Task: estimate the r2SCAN+rVV10 result for Bi₃O₄I (No. 13).
Answer: magnetization M 0.00 μB/atom

Q: What does r2SCAN meta-GGA give for Co₂Ge₃Te (No. 14)?
A: The magnetization M is 0.17 μB/atom.